Simulation summary

Task: estimate the PBE result for orthorhombic LaCuPt4 in Cmmm, no. 65 (remark: doubtful: it includes the strain energy of another functional's geometry).
Answer: E_f -0.67 eV per atom

Q: What does PBE give for RhCuAl4 in I422 (remark: doubtful)?
A: The E_f is -0.42 eV per atom.

Task: estimate the rSCAN result for monoclinic Ga2O3 (remark: doubtful: it includes the strain energy of another functional's geometry).
Answer: E_f -2.06 eV per atom
In experiments on it, the formation enthalpy is -1080 kJ/mol (298 K).

Q: What does MACE-MPA-0 (machine-learned potential) give for orthorhombic TiIrO4 in Cmmm, no. 65?
A: The E_f is -1.95 eV per atom.